Computed values

Calculations on Fe2InSi [P4/mmm, no. 123] with DFT-r2SCAN (remark: doubtful: it relaxed to a cell whose proportions differ from the given one's by over 8%) yield a min. optical phonon freq. at Γ (imag. as negative) of 108.6 cm-1.
With DFT-PBEsol, we obtain for AgZrP2 [P4/nmm, no. 129] a formation energy per atom of -0.69 eV atom⁻¹.
Calculations on MnPdPtO6 [P-31c, no. 163] (spins ferromagnetic) with DFT-r2SCAN yield a largest local magnetic moment (spin contribution) of 2.884 μB.
With HSEsol, we obtain for CuNi5Zn2 [I4/mmm] a net magnetic moment μ of 0.27 μB/atom.
With DFT-HSE06, we obtain for Ba2AlSiP [P21/m] a calculated E_g of 0.68 eV.
Calculations on KU2Se6 [Immm, no. 71] with MS-B86bl yield an electronic density of states near the Fermi level (within about 0.2 eV) of 1.207 states/eV per atom, an electron spin polarization in an energy window around E_F of 91.71 % and a largest local magnetic moment (spin contribution) of 1.884 μB.
With TM, we obtain for SnPt2SSe5 [P3m1, no. 156] (+3% biaxial strain in the (0001) plane) an electronic density of states near the Fermi level (within about 0.2 eV) of 0.138 states/eV per atom.
Calculations on TiRuNi2Ge2 [P4mm, no. 99] with PET-OMat-S (machine-learned potential) yield a Hill-averaged shear modulus G_H of 37.29 GPa, a Young's modulus (Voigt–Reuss–Hill average) of 104.4 GPa, an elastic tensor component C11 of 187.6 GPa, an elastic tensor component C12 of 173.4 GPa, an elastic tensor component C13 of 144.5 GPa and an elastic tensor component C33 of 276.4 GPa.
Calculations on Ba3FeSn2O9 [P-3m1, no. 164] (+1.6% uniaxial strain along [11-20], other dimensions held) with optPBE-vdW yield a calculated E_g of 0.00 eV.
With DFT-r2SCAN, we obtain for Cu2HgSiSeTe3 [Cm] a mean Si-site bond distance (CN = 4) of 2.493 Å.
Calculations on InAl4Sb4As [I-4] with DFT-PBEsol yield a calculated E_g of 1.10 eV.
Calculations on C6H9N3Se2 [P2_1, no. 4] with r²SCAN+D3(BJ) yield a reciprocal of the direction-averaged inverse hole effective mass of 3.136 mₑ.
With DFT (LDA), we obtain for Cr2Te2BrI [Pmm2, no. 25] (spins ferromagnetic) (remark: doubtful: it includes the strain energy of another functional's geometry) a formation energy per atom of -0.37 eV atom⁻¹.
With OFR2, we obtain for ZrGe2 (zirconium digermanide) [P4/nmm, no. 129] a formation energy per atom of -0.39 eV atom⁻¹.
With DFT-r2SCAN, we obtain for ZrHf2SiC4 [R3m, no. 160] (on the lattice of ZrNb2SiC4) an electronic density of states near the Fermi level (within about 0.2 eV) of 0.135 states/eV per atom.
With DFT-PBEsol, we obtain for SrCrF4 [I4/mcm, no. 140] (spins alternating (101) planes) a net magnetic moment μ of 0.00 μB/atom.
With RPA@r²SCAN, we obtain for V6WFe [Amm2] (remark: doubtful: it includes the strain energy of another functional's geometry) a formation energy per atom of -0.05 eV atom⁻¹.
Calculations on Sn2Cr3S8 [C2/m] with DFT-r2SCAN yield a net magnetic moment μ of 0.63 μB/atom.
Calculations on InGa2AlAs4 [I-4, no. 82] (on the lattice of InGa2AlP4) with DFT-r2SCAN yield a calculated smallest valence-to-conduction band gap at the same k-point of 1.700 eV.
Calculations on Cs3InF6 [Fm-3m, no. 225] with DFT-PBEsol yield a formation energy per atom of -2.72 eV atom⁻¹.
Calculations on CdCr2Te4 [Fd-3m, no. 227] with MACE-MPA-0 (machine-learned potential) yield a bulk elastic modulus of 51 GPa.
Calculations on Al5NAs2Sb2 [R3m, no. 160] with MS1 yield a mean atomic volume of 23.1 Å³ per atom.
Calculations on SnMg2F6 [P-62m, no. 189] (+1% uniaxial strain along [0001], other dimensions held) with DFT-PBEsol yield a static dielectric constant of 13.7.
Calculations on Ti2Cr2CN3 [Cmm2, no. 35] (+1.5% uniaxial strain along [001], other dimensions held) with DFT-r2SCAN yield a net magnetic moment μ of 0.00 μB/atom.
Calculations on Sc3RhCu2Al3 [P-62m] with MACE-MPA-0 (machine-learned potential) (remark: doubtful: it relaxed to a cell whose proportions differ from the given one's by over 8%) yield a mean atomic volume of 17.2 Å³ per atom.
Calculations on In3Ga2Sb4As [I-4m2, no. 119] with PET-OMat-S (machine-learned potential) yield a Hill-averaged shear modulus G_H of 21.67 GPa, a Young's modulus (Voigt–Reuss–Hill average) of 55.24 GPa, an elastic tensor component C11 of 73.89 GPa, an elastic tensor component C12 of 17.39 GPa, an elastic tensor component C13 of 31.33 GPa and an elastic tensor component C33 of 59.40 GPa.
Calculations on Sc2FeIn4Sn2 [I4/mmm, no. 139] with DFT-PBEsol (remark: without LO-TO splitting) yield a highest phonon wavenumber at q = 0 (without LO–TO splitting) of 250 cm-1.
Calculations on CsZnP [P-6m2, no. 187] (-2.4% uniaxial strain along [1-100]) with DFT-HSE06 yield a calculated smallest valence-to-conduction band gap at the same k-point of 1.389 eV, a reciprocal of the direction-averaged inverse hole effective mass of 0.283 mₑ, an E_strain of 4.634 meV/atom and a uniaxial stress σ (positive in tension) of -2.169 GPa.
With DFT-r2SCAN, we obtain for HfTiAg10 [I4/mmm, no. 139] (+0.5% uniaxial strain along [001]) an electronic density of states near the Fermi level (within about 0.4 eV) of 0.550 states/eV per atom, an E_strain of 0.111 meV/atom and a uniaxial stress σ (positive in tension) of 0.262 GPa.
With DFT-r2SCAN, we obtain for weberite-type La3NbO7 [Pnma, no. 62] (+2.4% biaxial strain in the (100) plane) a maximum distance from O to its first-shell neighbors of 2.487 Å and a strain perpendicular to the (100) plane of -1.654 %.
Calculations on Sr6CSeCl6 [P4/mmm, no. 123] with GAM yield an elastic tensor component C44 of 13.72 GPa, a ν_VRH of 0.249, a v_L (polycrystal) of 4.263 km/s, a polycrystalline transverse sound velocity of 2.464 km/s and a Debye characteristic temperature from elastic data of 259.0 K.
With GAM, we obtain for MgLa2ZrO6 [R-3, no. 148] (+1.5% biaxial strain in the (0001) plane) a mean atomic volume of 14.0 Å³ per atom.